{"compound": "Li₄Ni₃Sn₅O₁₆", "space_group": "P1, No. 1", "method": "r2SCAN+U", "theoretical minimum direct band gap [eV]": 0.60}
{"compound": "SmCo2Si2", "space_group": "I4/mmm", "method": "DFT (r2SCAN)", "bulk elastic modulus [GPa]": 150}